Computed values

Within DFT (PBE), La2Cu2I [P6_3/mmc] is found to have a total magnetic moment per atom of 0.00 μB/atom.
Hf2MoBe3 [P6_3/mmc] was studied in DFT (r2SCAN), where its total magnetic moment per atom equals 0.00 μB/atom.
Within hybrid DFT (HSE06), LuY2O4Br [R-3m] is found to have a total magnetic moment per atom of 0.00 μB/atom.
IrCl2F4 [P-1] was studied in DFT (r2SCAN), where its total magnetic moment per atom equals 0.00 μB/atom.
BaCuHSe [P4/nmm] was studied in r²SCAN+rVV10, where its total magnetic moment per atom equals 0.00 μB/atom.
KBrF4 [I4/mcm] was studied in DFT (PBE), where its total magnetic moment per atom equals 0.00 μB/atom.
MnF2 [Pa-3] was studied in DFT (PBE), where its total magnetic moment per atom equals 0.00 μB/atom.
Within DFT (r2SCAN), LiBO2 [R3] is found to have a total magnetic moment per atom of 0.00 μB/atom.
Within DFT (r2SCAN), PaGe2Si [P4_2/mmc] is found to have a total magnetic moment per atom of 0.00 μB/atom.
LuInSe2 [R-3m] was studied in rev-vdW-DF2, where its total magnetic moment per atom equals 0.00 μB/atom.
LuAgSe2 [R-3m] was studied in DFT (r2SCAN), where its total magnetic moment per atom equals 0.00 μB/atom.
Tl2Pb(SeO4)2 [R-3m] was studied in r²SCAN+rVV10, where its total magnetic moment per atom equals 0.00 μB/atom.
Within r²SCAN+rVV10, Li3PS4 [Cmc2_1] is found to have a total magnetic moment per atom of 0.00 μB/atom.
ordered Sn0.2Ge0.8Te [R3m] was studied in DFT (PBE), where its total magnetic moment per atom equals 0.00 μB/atom.
Na3NbO4 [I-42m] was studied in DFT (r2SCAN), where its total magnetic moment per atom equals 0.00 μB/atom.
P2NBr7 [Amm2] was studied in r²SCAN+D4, where its total magnetic moment per atom equals 0.00 μB/atom.
KNbO3 [Pm-3m] was studied in DFT (r2SCAN), where its total magnetic moment per atom equals 0.00 μB/atom.
Within rev-vdW-DF2, TlPtO3 [C2/m] is found to have a total magnetic moment per atom of 0.00 μB/atom.
CsLi2Cl3 [I4/mmm] was studied in DFT (PBE), where its total magnetic moment per atom equals 0.00 μB/atom.
Within DFT (r2SCAN), YZr4Pb3Se [Cmcm] is found to have a total magnetic moment per atom of 0.00 μB/atom.
Within DFT (r2SCAN), HfMnCo2H [P4_2/mmc] is found to have a total magnetic moment per atom of 1.20 μB/atom.
ordered MgCuSb0.5P0.5 [Pmc2_1] was studied in DFT (r2SCAN), where its total magnetic moment per atom equals 0.00 μB/atom.
Within DFT (r2SCAN), VNiSb2 [Pmma] is found to have a total magnetic moment per atom of 0.00 μB/atom.
Within DFT (PBE), FeScSbO6 [P312] is found to have a total magnetic moment per atom of 0.22 μB/atom.